Task: estimate the r2SCAN+rVV10 result for ScGe2(010) grown on WC(10-10).
Answer: work of separation 3.21 J/m², shortest distance across 1.97 Å and contact potential -0.42 eV

Q: What does r2SCAN+rVV10 give for 6H SiC(10-10) on P63mc AlN(10-10)?
A: The work of separation is 4.45 J/m², the shortest distance across is 1.76 Å and the interface dipole is 1.85 eV.

Q: What does r2SCAN+rVV10 give for Ag(001) on IrSi(010) (MnP structure)?
A: The work of separation is 2.48 J/m², the work of adhesion (at most twice the metal's surface energy) is 2.48 J/m², the contact angle is 23 degrees and the spacing is 2.02 Å.

Task: estimate the r2SCAN+rVV10 result for Mo(100) grown on Nb3Ge(100).
Answer: work of separation 4.98 J/m², shortest distance across 2.71 Å and contact potential 0.21 eV

Q: What does r2SCAN+rVV10 give for V(110) on top of LiCl(001) (remark: this method failed a lab check: a work of adhesion's change between two substrates)?
A: The work of separation is 0.44 J/m², the work of adhesion (at most twice the metal's surface energy) is 0.44 J/m² and the contact angle is 148 degrees.

Q: What does r2SCAN+rVV10 give for Nb(110) on Nb2C(01−12) (anti-CdI2 structure)?
A: The work of separation is 3.90 J/m², the work of adhesion (at most twice the metal's surface energy) is 3.90 J/m², the contact angle is 55 degrees and the spacing is 1.93 Å.

Q: What does r2SCAN+rVV10 give for PdAs2(100) grown on LaNi2(111)?
A: The work of separation is 2.87 J/m², the shortest distance across is 2.24 Å and the contact potential is 2.34 eV.

Task: estimate the r2SCAN+rVV10 result for P-3m1 Sb2Te(0001) on P-6m2 MoP(0001).
Answer: work of separation 2.41 J/m², shortest distance across 2.67 Å and contact potential 0.03 eV

Q: What does r2SCAN+rVV10 give for Cu(100) grown on ZrSiSe(001)?
A: The work of separation is 1.31 J/m², the shortest distance across is 2.47 Å and the contact potential is -0.30 eV.

Q: What does r2SCAN+rVV10 give for NiGe(101) grown on PbI2(0001) [4H polytype] (remark: this method failed a lab check: work of separation)?
A: The work of separation is 0.62 J/m².

Task: estimate the r2SCAN+rVV10 result for Cmce Ga(111) on P63/mmc Ta2GaC(0001).
Answer: work of separation 3.63 J/m², shortest distance across 2.66 Å and contact potential -0.58 eV

Q: What does r2SCAN+rVV10 give for Y4C5(100) grown on cubic CdSe(110) (remark: this method failed a lab check: work of separation)?
A: The work of separation is 1.24 J/m².

Q: What does r2SCAN+rVV10 give for W(110) on top of MgGa2O4(001) (remark: this method failed a lab check: a work of adhesion's change between two substrates)?
A: The work of separation is 1.36 J/m², the work of adhesion (at most twice the metal's surface energy) is 1.36 J/m² and the contact angle is 131 degrees.

Q: What does r2SCAN+rVV10 give for Ag(001) on top of CaTiO3(001) (remark: this method failed a lab check: a work of adhesion's change between two substrates)?
A: The work of separation is 0.74 J/m², the work of adhesion (at most twice the metal's surface energy) is 0.74 J/m² and the contact angle is 116 degrees.

Task: estimate the r2SCAN+rVV10 result for AgMg(110) on top of Nb-terminated NbB2(0001).
Answer: work of separation 3.09 J/m², work of adhesion (at most twice the metal's surface energy) 2.18 J/m², contact angle 0 degrees and spacing 2.45 Å

Q: What does r2SCAN+rVV10 give for SrCaSn(100) grown on GaS(0001)?
A: The work of separation is 0.41 J/m², the shortest distance across is 3.03 Å and the interface dipole is -1.62 eV.

Q: What does r2SCAN+rVV10 give for P63/mmc Be(0001) on P3121 Te(10-10) (remark: this method failed a lab check: work of separation)?
A: The work of separation is 0.66 J/m².

Task: estimate the r2SCAN+rVV10 result for hexagonal MoTe2(0001) grown on V2O5(001).
Answer: work of separation 0.35 J/m², shortest distance across 3.20 Å and interface dipole -2.46 eV

Task: estimate the r2SCAN+rVV10 result for Sr(111) on B-ended ZrB2(0001) (aluminium diboride structure).
Answer: work of separation 3.53 J/m², work of adhesion (at most twice the metal's surface energy) 0.86 J/m², contact angle 0 degrees and spacing 2.18 Å

Task: estimate the r2SCAN+rVV10 result for R-3m NaInSe2(10-14) on Fm-3m Li2Te(111).
Answer: work of separation 0.43 J/m², shortest distance across 2.56 Å and interface dipole 0.37 eV

Task: estimate the r2SCAN+rVV10 result for body-centered cubic W(100) grown on 6H SiC(10-10) (remark: this method failed a lab check: work of separation).
Answer: work of separation 6.04 J/m²

Q: What does r2SCAN+rVV10 give for Al(111) on Al-ended AlB2(10−14) (aluminium diboride structure)?
A: The work of separation is 1.87 J/m², the work of adhesion (at most twice the metal's surface energy) is 1.87 J/m², the contact angle is 35 degrees and the spacing is 1.83 Å.

Task: estimate the r2SCAN+rVV10 result for P3121 Te(10-10) on I4/mcm SrS2(112).
Answer: work of separation 0.54 J/m², shortest distance across 3.00 Å and interface dipole 0.43 eV

Q: What does r2SCAN+rVV10 give for Ni(111) on top of Zr-terminated SrZrO3(010) (remark: this method failed a lab check: a work of adhesion's change between two substrates)?
A: The work of separation is 1.53 J/m², the work of adhesion (at most twice the metal's surface energy) is 1.53 J/m² and the contact angle is 112 degrees.